Calculated properties

We ran ωB97M-V//ωB97X-D3(BJ) on the gas-phase dissociation SiCl(OH)2⁺ → Si(OH)2⁺ + Cl (remark: not checked against measurements) and found that its reaction energy for dissociation at 0 K is 4.68 eV.